Simulation summary

Within DFT (r2SCAN), TiTa2B4 (space group Immm) is found to have an electronic DOS in a window of about ±0.2 eV centered on the Fermi energy of 0.174 states/eV per atom.

RbH2SI (space group Pmma) was studied in DFT (PBEsol), where its mean atomic volume equals 31.2 Å³/atom.

Fe4GaAlSn2 (space group Pmmm) was studied in MACE-MPA-0 (machine-learned potential) (remark: doubtful: it relaxed to a cell whose proportions differ from the given one's by over 8%), where its mean atomic volume equals 14.2 Å³/atom.

Within hybrid DFT (HSE06), CaLu2Ru (space group P4/mmm) is found to have a computed band gap of 0.00 eV.